First-principles data

[r2SCAN, with independent particles] tetragonal SnAg3 [I4/mmm, tetragonal]: thin-film extinction coefficient (k) at λ = 193 nm = 1.50, Re(ñ) of the film at 193 nm = 1.06
[vdW-DF-cx] rhombohedral Zr2C [R-3m, rhombohedral]: net magnetization = 0.00 μ_B/atom
[r²SCAN] tetragonal NbLaNaKO5 [P4/nmm, tetragonal]: compression modulus = 79 GPa
[r²SCAN] orthorhombic VY3O6 [Cmc21, orthorhombic], (1 1 0) surface plane: E_vac − E_VBM = 2.37 eV
[r2SCAN+rVV10 with the gap of HSE06, with independent particles] rhombohedral Bi2Te3: thin-film extinction coefficient (k) at λ = 193 nm = 0.99, Re(ñ) of the film at 193 nm = 1.16
[G0W0@r2SCAN] ZrTe [P-6m2]: G0W0 band narrowing at the Fermi level (r2SCAN starting point) = -2 %, occupied band width W_occ (G0W0 starting from r²SCAN) = 7.24 eV, quasiparticle renormalization factor Z at E_F from G₀W₀ on top of r²SCAN = 0.713
[r2SCAN+rVV10] orthorhombic RbCsSe5 [P212121, orthorhombic]: compression modulus = 15 GPa
[Boltzmann equation in PET-MAD, on a structure that the potential relaxed and DFT didn't] tetragonal LiPN2 [I-42d, tetragonal], temperature: 300: fractional contribution of the wave-like channel to κ_ph at T = 300 K from the BTE using a machine-learning potential (MLP) = 1.00 %, Γ_4ph/Γ_total of heat-carrying modes (300 K, BTE, ML potential) = 4.8 %, phonon mean free path at 50% cumulative lattice thermal conductivity at 300 K (BTE, machine-learning potential) = 62.4 nm, phonon thermal conductivity along a at 300 K from the BTE with MLIP force constants = 38.61 W/mK, κ_ph,b (300 K, MLIP + BTE) = 38.61 W/mK, κ_ph ∥ c (300 K, BTE, ML potential) = 42.37 W/mK